Task: estimate the r2SCAN result for a neutral Ga vacancy in MgGaON (Pca21) (Ga-rich).
Answer: defect formation enthalpy ΔHf 7.30 eV

Task: estimate the r2SCAN result for V(Sr)^0 in SrCe2O4 (No. 62) (Sr-rich).
Answer: defect formation enthalpy ΔHf 0.86 eV

Task: estimate the r2SCAN result for V(O)^0 in CsTaTeO6 (No. 74) (O-rich).
Answer: defect formation enthalpy ΔHf 2.60 eV

Q: What does r2SCAN give for V(O)^0 in Ca7LaW7SbO32 (No. 81) (O-rich)?
A: The defect formation enthalpy ΔHf is 2.62 eV.

Q: What does r2SCAN give for V(N)^0 in Zn3Sc3N5 (No. 194) (N-rich)?
A: The defect formation enthalpy ΔHf is 0.30 eV.

Q: What does r2SCAN give for a neutral Co vacancy in Co2Al9 (P21/c) (Co-rich)?
A: The defect formation enthalpy ΔHf is 2.52 eV.

Task: estimate the r2SCAN+rVV10 result for a neutral Ag vacancy in Cs2AgNbTe4 (Fddd) (Ag-rich).
Answer: defect formation enthalpy ΔHf 1.38 eV

Q: What does r2SCAN+rVV10 give for a neutral Cl vacancy in TlY2Cl7 (P21/c) (Cl-rich)?
A: The defect formation enthalpy ΔHf is 4.40 eV.

Q: What does r2SCAN+rVV10 give for a neutral Te vacancy in 2H-WTe2 (P63/mmc) (Te-rich)?
A: The defect formation enthalpy ΔHf is 2.78 eV.

Task: estimate the r2SCAN result for V(Ni)^0 in LiHf3NiPd2AlSn2 (No. 44) (Ni-rich).
Answer: defect formation enthalpy ΔHf 2.89 eV

Task: estimate the r2SCAN result for V(Ni)^0 in Ni2Pd5 (No. 139) (Ni-rich).
Answer: defect formation enthalpy ΔHf 1.20 eV

Q: What does r2SCAN give for V(Y)^0 in YRh2In (No. 225) (Y-rich)?
A: The defect formation enthalpy ΔHf is 3.81 eV.

Q: What does r2SCAN give for V(Se)^0 in YbY2HfSe6 (No. 146) (Se-rich)?
A: The defect formation enthalpy ΔHf is 4.69 eV.

Task: estimate the r2SCAN+rVV10 result for V(Te)^0 in NaSr4GaAs2Te3 (No. 66) (Te-rich).
Answer: defect formation enthalpy ΔHf 4.22 eV

Task: estimate the r2SCAN result for V(Gd)^0 in La4Gd12Al16O47 (No. 6) (Gd-rich).
Answer: defect formation enthalpy ΔHf 3.10 eV

Q: What does r2SCAN+U give for a neutral O vacancy in YBi11W4Te4O42 (P1) (O-rich)?
A: The defect formation enthalpy ΔHf is 1.48 eV.

Task: estimate the r2SCAN result for V(N)^0 in ScTi2N3 (No. 71) (N-rich).
Answer: defect formation enthalpy ΔHf 3.44 eV

Q: What does r2SCAN+rVV10 give for V(Bi)^0 in Rb3TlBi4Se8 (No. 166) (Bi-rich)?
A: The defect formation enthalpy ΔHf is 3.24 eV.

Q: What does r2SCAN give for a neutral N vacancy in LiNi15Th16N32 (I4/m) (N-rich)?
A: The defect formation enthalpy ΔHf is 0.68 eV.

Q: What does r2SCAN give for a neutral La vacancy in NaCaLa3Pt5As5 (Cc) (La-rich)?
A: The defect formation enthalpy ΔHf is 5.48 eV.

Q: What does r2SCAN give for V(N)^0 in Sc3Mo4N8 (No. 194) (N-rich)?
A: The defect formation enthalpy ΔHf is 1.50 eV.

Q: What does r2SCAN give for V(O)^0 in Sc6TeO12 (No. 148) (O-rich)?
A: The defect formation enthalpy ΔHf is 3.38 eV.

Q: What does r2SCAN+rVV10 give for V(Se)^0 in YSc3Se6 (No. 146) (Se-rich)?
A: The defect formation enthalpy ΔHf is 4.46 eV.

Q: What does r2SCAN give for a neutral O vacancy in Y4GaO6(AsO4) (Cc) (O-rich)?
A: The defect formation enthalpy ΔHf is 2.56 eV.

Task: estimate the r2SCAN result for a neutral Be vacancy in BeCN2 (Pmma) (Be-rich).
Answer: defect formation enthalpy ΔHf 2.93 eV

Q: What does r2SCAN give for V(Ga)^0 in ordered LiGa0.25Al0.75O2 (No. 5) (Ga-rich)?
A: The defect formation enthalpy ΔHf is 10.35 eV.

Task: estimate the r2SCAN+rVV10 result for a neutral Hg vacancy in Hg2Cd2TeSe3 (C2) (Hg-rich).
Answer: defect formation enthalpy ΔHf 1.86 eV

Task: estimate the r2SCAN result for V(O)^0 in SrLa7Cr4Ru4O24 (No. 1) (O-rich).
Answer: defect formation enthalpy ΔHf 4.40 eV

Task: estimate the PBEsol result for V(Cu)^0 in Cs3Y4Cu6O4I13 (No. 51) (Cu-rich).
Answer: defect formation enthalpy ΔHf -0.09 eV

Q: What does r2SCAN+U give for V(Mo)^0 in Mo3(P2O7)2 (No. 2) (Mo-rich)?
A: The defect formation enthalpy ΔHf is 1.18 eV.

Q: What does r2SCAN+U give for a neutral O vacancy in NiSc2O4 (P4122) (O-rich)?
A: The defect formation enthalpy ΔHf is 6.27 eV.

Q: What does r2SCAN give for V(Ni)^0 in TaNiPt (No. 107) (Ni-rich)?
A: The defect formation enthalpy ΔHf is 1.54 eV.